Simulation summary

- Pca2₁ ZrO2 with 6.25% La on cation sites, compensated by vacancies on 1.56% of O sites, film orientation (111), -1% biaxial strain, Zr30La2O63 simulation cell, one quasi-random structure: r²SCAN+rVV10 (remark: not checked against measurements) unit-cell dimension a 5.274 Å, cell parameter b 5.070 Å, unit-cell parameter c 5.121 Å
- 4H-silicon carbide, aluminum interstitial (Al(i)), 4H, q = +3: DFT-PBEsol on-site force constant of Al along the softest direction 29.9 eV/Å², on-site force constant of Al along the intermediate principal axis 29.9 eV/Å², largest eigenvalue of the on-site force-constant matrix of Al 30.3 eV/Å²
- α-tin monoxide (P4/nmm), molybdenum interstitial (Mo(i)): r²SCAN+rVV10 (remark: this charge state isn't settled) r_min(Mo–O), charge state q = +1 2.05 Å
- CH2C(CH2)NH2* → CH2C(CH2)NH* + H* on Cu(111): optB88-vdW//rev-vdW-DF2 (remark: the same calculation in rev-vdW-DF2 missed its lab check) reaction barrier measured from the adsorbed reactant 1.48 eV